r2SCAN+rVV10 run on LaMgNi4 (F-43m), (311) surface, no spin finished: surface energy per unit area = 1.71 J/m2
r2SCAN+rVV10 run on GeI3 (No. 148) finished: ΔEf = -0.30 eV per atom
r2SCAN+rVV10 run on HgCdTe2 (R3m) finished: net magnetic moment μ = 0.00 Bohr magnetons per atom
r²SCAN run on IrFe8(301) (No. 139) finished: surface energy per unit area = 2.54 J/m2
HSE06+MBD (on r2SCAN+rVV10's structures) run on CS2O3F2 (No. 152), scheme: MBD, parts: molecules finished: HSE06+MBD lattice energy = 65.0 kJ/mol
r²SCAN run on SnNi2Sc2(100) (No. 127), no spin finished: work function = 3.32 eV
r²SCAN run on Ti4Zn3Al (Pmmm) finished: volume per atom = 15.6 A^3/atom
r2SCAN+U run on CuGd2O4 (No. 139) finished: ΔEf = -2.95 eV per atom
r²SCAN run on BiGd3O3 (No. 12) finished: shear elastic modulus = 44 GPa, Young's modulus (Y) = 114 GPa
the RPA on formation and cohesion (on r2SCAN's orbitals) run on LaCoNiAs2 (P4/nmm) (remark: from ferromagnetic hcp Co and grey As) finished: compound formation energy from RPA total energies = -0.833 eV per atom
HSE run on BeCu2SiS4 (No. 121) finished: calculated electronic band gap = 2.72 eV
r²SCAN run on Ba3Lu2O7 (I4/mmm) finished: ΔEf = -3.00 eV per atom
HSE run on sodalite-type Al6Ca4O12Te finished: calculated electronic band gap = 4.19 eV
r²SCAN run on 1:2 ordered perovskite Ta2CaBa3O9 finished: ΔEf = -3.35 eV per atom
r²SCAN run on HfSnF6 (Fm-3m) finished: shear elastic modulus = 14 GPa, Young's modulus (Y) = 39 GPa
the RPA on formation and cohesion (on r2SCAN's orbitals) run on MoCoB (Pnma) (remark: from ferromagnetic hcp Co) finished: compound formation energy from RPA total energies = -0.40 eV per atom
r²SCAN run on P2-CoNaO2 finished: shear elastic modulus = 96 GPa, Young's modulus (Y) = 239 GPa
HSE run on ZnHgS2 (No. 160) finished: calculated smallest direct gap = 1.39 eV, mass density = 6.00 g/cc, signed distance to the hull of all other phases (positive above) = 33 meV per atom
r²SCAN run on SnMn3Ge2 (No. 191) finished: volume per atom = 17.1 A^3/atom
r²SCAN run on half-Heusler BiPtSc finished: energy of the PbFCl-type phase relative to this phase = 242 meV per atom
HSE run on alpha-Fe2O3 finished: calculated electronic band gap = 3.43 eV; vs observed: band gap = 2.2 eV (hematite, direct)
r²SCAN run on AlWB MAB phase finished: ΔEf = -0.33 eV per atom
r²SCAN run on Pd8Fe3 (No. 12) finished: mass density = 10.73 g/cc, signed distance to the hull of all other phases (positive above) = 7 meV per atom, cohesive energy (E_coh) = 4.41 eV per atom, density of states at the Fermi level = 0.49 per eV per atom
HSE run on Rh2MnO4 (No. 227) finished: volume per atom = 11.3 A^3/atom